Simulation summary

rev-vdW-DF2 gives monoclinic Nb(NS2)8(AsF6)7F6 (C2/m, #12) a formation energy per atom of -1.53 eV atom⁻¹.
DFT (r2SCAN) gives orthorhombic ZrCoGe (Pnma, #62) a formation energy per atom of -0.69 eV atom⁻¹.
optB86b-vdW gives Sr3Ir (Pnma) a formation energy per atom of -0.19 eV atom⁻¹.
DFT (r2SCAN) gives orthorhombic LaSnBi (Cmcm, #63) a formation energy per atom of -0.84 eV atom⁻¹.
r2SCAN+rVV10 gives monoclinic Rb2Al2Sb3 (C2/m, #12) a formation energy per atom of -0.40 eV atom⁻¹.
HSE06+D3 gives rhombohedral TmBiTe3 (R3m, #160) a formation energy per atom of -0.92 eV atom⁻¹.
r2SCAN+rVV10 gives Ba2MgMoO6 (Fm-3m) a formation energy per atom of -2.96 eV atom⁻¹.
hybrid DFT (HSE06) predicts that α-Y2TiO5 has a formation energy per atom of -3.60 eV atom⁻¹.
DFT (PBEsol) predicts that La3Ga5O12 (Ia-3d) has a formation energy per atom of -2.56 eV atom⁻¹.
r2SCAN+rVV10 predicts that Ti2SnO6 (P-31m) has a formation energy per atom of -2.87 eV atom⁻¹.
hybrid DFT (HSE06) predicts that triclinic NaAg15Ga16Se24S8 (P1, #1) has a formation energy per atom of -0.62 eV atom⁻¹.
DFT (r2SCAN) predicts that tetragonal HfTa3Ga2 (P4/mmm, #123) has a formation energy per atom of -0.27 eV atom⁻¹.
DFT (r2SCAN) gives monoclinic Ag2GeS3 (P2_1/c, #14) a formation energy per atom of -0.29 eV atom⁻¹. Experiment gives Ag2GeS3 (Cmc21) a formation enthalpy of -198 kJ/mol (298 K, EMF).
r2SCAN+rVV10 predicts that hexagonal SrGaSn (P6_3/mmc, #194) has a formation energy per atom of -0.65 eV atom⁻¹.
HSE06+D3 predicts that trigonal Bi4Sb2Se3 (P-3m1, #164) has a formation energy per atom of -0.18 eV atom⁻¹.
r2SCAN+rVV10 gives Ti3N2 (R-3c) a formation energy per atom of -1.68 eV atom⁻¹.
DFT (r2SCAN) gives orthorhombic Sr3Zn4Ga4 (Immm, #71) a formation energy per atom of -0.42 eV atom⁻¹.
DFT (r2SCAN) gives orthorhombic Cu8Si (Cmcm, #63) a formation energy per atom of -0.04 eV atom⁻¹.
r2SCAN+rVV10 gives Th5GeSb4 (I4/m) a formation energy per atom of -1.06 eV atom⁻¹.
DFT (r2SCAN) gives rhombohedral CuGePS (R3m, #160) a formation energy per atom of -0.29 eV atom⁻¹.
r2SCAN+rVV10 predicts that dhcp La (ISPIN = 1) has a formation energy per atom of 0.00 eV atom⁻¹.
DFT (r2SCAN) predicts that monoclinic Ca16NiSi7O32 (Cm, #8) has a formation energy per atom of -3.18 eV atom⁻¹.
HSEsol predicts that tetragonal PbMg11Cd4Te16 (I-42m, #121) (ISPIN = 1) has a formation energy per atom of -0.83 eV atom⁻¹.
r2SCAN+rVV10 gives ZnHfCl6 (P-31c) a formation energy per atom of -1.89 eV atom⁻¹.